Computed values

hexagonal S4TaW (P-6m2, #187), tungsten-site vanadium, 1 of 4 replaced by r²SCAN+D3(BJ) -> density of states within about 0.4 eV of the Fermi level 0.439 states/eV per atom
monoclinic ordered Cd0.75Hg0.25SnTe2 (C2/m, #12) by DFT (r2SCAN) -> density of states within about 0.4 eV of the Fermi level 0.300 states/eV per atom
cubic AlCr6P (Pm-3, #200), chromium-site copper, 1 of 24 replaced by hybrid DFT (HSE06) -> density of states within about 0.4 eV of the Fermi level 0.500 states/eV per atom
rhombohedral IrPt2Sc4Zn (R-3m, #166), neutral scandium-on-platinum antisite, 32-site supercell by r²SCAN+SOC -> density of states within about 0.4 eV of the Fermi level 0.590 states/eV per atom